DFT results

[MACE-MPA-0 (machine-learned potential)] FeGa2MnNi4 (P4/mmm): volume = 12.1 Å³/atom